crystal, space group, case, theory, remark, result, experimental value
LN-type zinc tin trioxide, -, "substitutional Pd impurity at the Zn site (Pd_Zn), 1/8 substitution", DD-r2SCANH, -, theoretical max. energy gap near E_F 3.110 eV; theoretical energy of the lowest unoccupied state relative to the highest occupied state 3.110 eV; total spin magnetic moment of the cell 2 Bohr magnetons; largest local spin magnetic moment μ_spin 1.437 Bohr magnetons, undoped ZnSnO3 (R3c): band gap = 3.4 eV
ZrNb2CN2(10-10) surface, "P-3m1, trigonal", d_slab = 8.2 Å, HSE06, doubtful: it includes the strain energy of another functional's geometry, specific surface energy 2.35 J/m^2, -
Ca3Bi3As2PSe3, Cm, -, MACE-MPA-0 (machine-learned potential), -, G_Hill 29.00 GPa; Young's modulus (Voigt–Reuss–Hill average) 72.56 GPa; frequency of the highest optical mode at Γ in the computed cell 211.7 cm^-1; Hill-averaged Poisson ratio 0.251; longitudinal sound velocity v_l (polycrystalline) 3.846 km s⁻¹; polycrystalline transverse sound velocity 2.218 km s⁻¹, -
layered perovskite SRO214, -, "substitutional Cl impurity at the O site (Cl_O) (next to 1 Ru), 1/20 substitution", N12, -, electronic DOS in a window of about ±0.4 eV centered on the Fermi energy 0.500 states/eV per atom, -
GaBAsSb, Pmm2, "neutral As vacancy, 32-atom cell", vdW-DF-C09, doubtful: a label or description may not fit the structure that was computed, electronic DOS in a window of about ±0.4 eV centered on the Fermi energy 0.131 states/eV per atom, -
RhPd2In4, "I4/mmm, tetragonal", "neutral C interstitial defect (C_i), 28-atom cell, chemical potentials of the pure elements", MS1, doubtful: it includes the strain energy of another functional's geometry, defect formation energy 4.29 eV, -
WCo2Pt, I-4m2, "(100) surface, 3.7 Å film", PBEsol, -, electronic DOS in a window of about ±0.2 eV centered on the Fermi energy 1.273 states/eV per atom; spin polarisation in the vicinity of the Fermi level -48.19 %; largest local spin magnetic moment μ_spin 1.327 Bohr magnetons, -
dicobalt nitride (Co2N), "P-31m, trigonal", -, WC, -, electronic DOS in a window of about ±0.2 eV centered on the Fermi energy 0.956 states/eV per atom, -
MgScPt4Si2, "Amm2, orthorhombic", "neutral Sc-on-Pt antisite defect (Sc_Pt) (site 1 of 2), supercell of 24 atoms", PBEsol, -, electronic DOS in a window of about ±0.4 eV centered on the Fermi energy 0.388 states/eV per atom, -
RbKGa2H2, Cm, -, HSE06, doubtful: it includes the strain energy of another functional's geometry, enthalpy of mixing ΔH_mix from the R-3m end members KGaH and RbGaH 2.015 meV/atom, -
L12 TaIr3, -, "substitutional Rh impurity at the Ir site (Rh_Ir), 1/24 substitution", r2SCAN, -, ΔE_sub 0.10 eV, -
Sr2YAg2, P4/mbm, "Au substituting for Ag, 1 in 12", r2SCAN, -, "a-axis lattice constant 8.157 angstrom; c-axis length 4.705 angstrom; ⟨d_NN⟩ (dopant site, 9-fold coordination) 3.258 angstrom; volume change per atom -0.468 %", -
orthorhombic magnesium silicon nitride, "Pna21, orthorhombic", "substitutional Sb impurity at the Mg site (Sb_Mg), 25% Sb doping", HSE06, "doubtful: the cells may differ in a second way, such as a distortion that only some of them made, so their differences needn't come from the stated change", theoretical max. energy gap near E_F 0.909 eV; theoretical energy of the lowest unoccupied state relative to the highest occupied state 0.872 eV, undoped MgSiN2 (Pna21): band gap = 5.6 eV (X-ray emission and absorption)
Hg3Zn5S7Se, "P3m1, trigonal", "neutral Hg vacancy (V_Hg) (site 3 of 3), 48-atom cell, chemical potentials of the pure elements", PET-OMat-S (machine-learned potential), -, defect formation energy 1.75 eV, -
Zr4NbN4(100) surface, "I4/m, tetragonal", d_slab = 14.1 Å, r2SCAN+D3(BJ)+SOC, -, work function φ 2.48 eV, -
Sr2PAt, R-3m, "neutral At-on-Sr antisite, 28-atom cell", B1WC, -, total spin magnetic moment of the cell 1 Bohr magnetons; largest local spin magnetic moment μ_spin 0.200 Bohr magnetons, -